ReSSe in R3m, at the lattice parameters of WSSe | PBE+D3(BJ) | mean distance to the nearest neighbour: 2.439 Å | mean distance from the Re site to its 6 nearest neighbours: 2.473 Å
HfWC2 in Pmm2 | PBEsol | calculated band gap: 0.0 eV
Cr3V2N5 in R-3m, at 15 GPa | MACE-MPA-0 (machine-learned potential) | volume: 8 Å³ per atom
WMo3Se8 in P-6m2 | PBE (remark: doubtful: it includes the strain energy of another functional's geometry) | formation energy: -0.6 eV per atom